Compound & Space group & Case & Method & Remark & Result \\
\hline
Li4SeO5 & C2/c & (001) surface, ending in Li over O and Li & r2SCAN & - & isotropic surface stress f (tensile positive) 0.1 N/m \\
Rb5LiO2Te & P4/mmm & O vacancy & r2SCAN+rVV10 with HSE06 band edges & further charges may be stable & double donor level (+2/+1) above E$_v$ 0.09 eV; double donor level (+2/+1) below E$_c$ 1.87 eV; donor level (+1/0) above E$_v$ 1.34 eV; donor level (+1/0) below E$_c$ 0.61 eV \\
GdO2 & C2/m & (001) surface, ending in O over Gd & r2SCAN & - & surface energy σ 1.00 J/m^2 \\
Cu$_2$SiTe$_3$(011) slab & #44 & terminated by half a layer of Cu over Te and Cu & r2SCAN+rVV10 & - & electron work function 4.18 eV \\
SrLaInO4 & Pca21 & Sn on In's site & HSE06 & - & transition level (+1/−1) above E$_v$ 3.79 eV; transition level (+1/−1) below E$_c$ 0.51 eV \\
cuprite (copper(I) oxide) & - & sodium-hydrogen pair (Na$_\text{Cu}$–H$_\text{i}$) & HSE06 & Na_Cu–H_i(-1) is lower with its parts further apart & acceptor level (0/−1) above E$_v$ 1.55 eV; acceptor level (0/−1) below E$_c$ 0.48 eV \\
baddeleyite-type hafnia & - & barium-barium pair (Ba$_\text{Hf}$–Ba$_\text{Hf}$) & HSE06 & Ba_Hf–Ba_Hf(-2) has rearranged away from the named sites & metastable double acceptor level (−1/−2) above E$_v$ 1.47 eV; metastable double acceptor level (−1/−2) below E$_c$ 4.22 eV; metastable triple acceptor level (−2/−3) above E$_v$ 2.36 eV; metastable triple acceptor level (−2/−3) below E$_c$ 3.33 eV \\
SrMgGe & #62 & neutral strontium vacancy (V$_\text{Sr}$), under strontium-rich conditions & r2SCAN & - & ΔE$_f$ 2.30 eV \\
potassium fluorohafnate(111) slab & #225 & terminated by KF$_3$ over Hf, from the bulk band edges & r2SCAN & - & VBM depth below vacuum 8.84 eV \\
RbIn$_5$S$_8$ & #12 & sulfur vacancy (V$_\text{S}$), Wyckoff position 4i (0.33, 0, 0.02), at the chemical potential limit that most favours the defect & r2SCAN with HSE06 band edges & - & formation energy E$_f$ of the defect with charge +2 for a Fermi level at the top of the valence band -2.25 eV; formation energy E$_f$ of the defect with charge 0 for a Fermi level at the top of the valence band 1.60 eV \\
Cu$_3$Al(010) slab & #59 & terminated by half a layer of Cu over CuAl & r2SCAN & - & isotropic surface stress f (tensile positive) 1.4 N/m \\
grossite CA2(100) slab & - & terminated by half a layer of CaO over AlO$_2$ & r2SCAN & - & filled surface-state level above E$_v$ 0.72 eV; energy of the lowest unoccupied surface state below the CBM 0.29 eV; isotropic surface stress f (tensile positive) -0.7 N/m \\